{"compound": "LuPd (110) on top of CaF2 (111)", "method": "r2SCAN+rVV10", "closest atomic contact across the interface [Å]": 2.16, "interfacial dipole energy [eV]": 1.25}